DFT results

CHGNet 0.3.0 (machine-learned potential) predicts that Ti2ZnN (space group P63/mmc) (+1% biaxial strain in the (0001) plane) has a volume of 13 Å³/atom.